r2SCAN+U predicts that the (10-11) Mg4MnGe3O12 surface [R-3, rhombohedral] has a specific surface energy of 1.41 J/m2.
DFT (r2SCAN) gives the (11-20) surface of PrWN3 [R3c] (another cut) a specific surface energy of 1.50 J/m2.
DFT (r2SCAN) predicts that the (11-21) surface of Ta4Fe2Al [P6/mmm] has a specific surface energy of 2.73 J/m2.
DFT (PBEsol) predicts that the (10-12) Cr2AlC MAX phase surface [P63/mmc, hexagonal] (non-spin-polarized) has a specific surface energy of 2.62 J/m2.